reaction Cu(vtms)* → Cu* + vtms* on Cu(111), vtms: vinyltrimethylsilane, SiC5H12
functional: RPBE//rev-vdW-DF2
remark: DFT didn't follow the whole path; the top lies below the separated reactants or products
E_TS − E_IS, with the adsorbed reactant as initial state: 0.84 eV

ferroelectric LiNbO3, argon at an interstitial site (Ar_i)
functional: DFT-r2SCAN
remark: the guest may have taken a host atom's site
shortest Ar–Li separation, defect charge +4: 2.25 Å
shortest Ar–Li separation, defect charge +3: 2.15 Å
shortest Ar–Li separation, defect charge +2: 2.20 Å
shortest Ar–O separation, defect charge 0: 2.40 Å

ferroelectric Pca2_1 ZrO2(001) film sandwiched between Ti-terminated TiN(111) electrodes under short-circuit conditions, 8 cation planes thick, rock-salt TiN strained to fit the film, abrupt single-domain model, polarization counted from cubic fluorite, with 1/2 O added and 1/2 H added for each outermost cation at its top interface, polarized toward the top interface
functional: PBEsol on r²SCAN+rVV10 geometries
remark: not checked against measurements; includes any change in the interface's reconstruction
hydroxylation energy of the stoichiometric interface relative to O2 and H2 at 0 K, uncorrected: -6.01 eV per OH added

clean Pt(111), ordered monolayer of the amine C18H39N (R-NH2 → RNH2*, R = octadecyl), packing density 3.75 molecules/nm², 1 per supercell
functional: optB88-vdW on rev-vdW-DF2 geometries
remark: this kind of calculation missed its lab check; such changes were mostly too negative; noisy by about 0.05 eV
work function difference (coated minus uncoated): -3.15 eV

clean Ru(0001), Ru atom (bonded to H and 6 C, and to 3 Ru of the surface) of intact adsorbed RuCp2, at a coverage of 0.99/nm²
functional: PBEsol ΔSCF on r²SCAN+rVV10 geometries
remark: not checked against measurements; partly dissociated, with a bond stretched by over 18%; less sure for a transition metal in a compound
core-level Ru 3d5/2 binding-energy shift (relative to Ru bonded to 10 C in gaseous RuCp2, after adding the adsorbate-free surface's work function): -0.66 eV

1L WS2 covered by amorphous HfO2, Hf atom (bonded to 6 O at 1.93 to 2.41 Å; 2.5 Å from the defect's centre; 6.1 Å into the amorphous HfO2 from the interface) at an O vacancy (charge +2; 4.2 Å into the amorphous HfO2 from the interface) in a stack
functional: PBEsol ΔSCF on HSE06+D3(BJ) geometries
remark: atoms' shifts narrowly missed their lab check; one small model of the interface; the frozen core made Hf's shifts 21% too large in test molecules
Hf 4f core-level shift (CLS) referenced to the same atom in the defect-free cell: 0.68 eV
initial-state contribution to the Hf 4f core-level shift relative to the same atom without the defect: 0.73 eV
final-state term of ΔE_B(Hf 4f) relative to the same atom in the defect-free model: -0.05 eV

reaction of H3O⁺(aq) with the WO3 model cluster WO2(OH)-OWO2OH that hydrolyzes the W–O bond, 1 extra explicit H2O, 1 M etchant, hydrolysis
functional: r²SCAN-D4/SMD//B3LYP-D4
remark: this method missed its lab check; the change with temperature is unreliable; rough, as its top isn't a saddle; the metal has fewer neighbors than in many solids, so may react far more easily than its film; the metal may hold too few waters; with so few waters the barrier may be far off; ωB97M-V's barriers on metals are below measured ones; forms with a further bridge, which can be much lower, were left out
log10 of the pseudo-first-order Eyring rate constant per bond in s⁻¹ at 80 °C and 1 mol/L etchant: 4.5
log10 of the pseudo-first-order Eyring rate constant per bond in s⁻¹ at 160 °C and 1 mol/L etchant: 4.4

amorphous In-Zn oxide (In:Zn = 1:5), O atom (bonded to 4 Zn; 3.93 Å from the defect) at interstitial H (charge -1; as a hydroxyl; nearest metals Zn at 2.5 Å, Zn at 2.6 Å, Zn at 2.6 Å, Zn at 2.7 Å and In at 2.7 Å)
functional: LAK on r²SCAN geometries
remark: such values missed their lab check; a learned potential made the glass; it may ionize in a larger cell; metals trap two of the electrons, and in HSE06 such forms are almost never as stable as charge +1; includes a lasting rearrangement of the glass; the sign means little, as η is near 1
oxygen-17 quadrupolar coupling C_Q: 2.78 MHz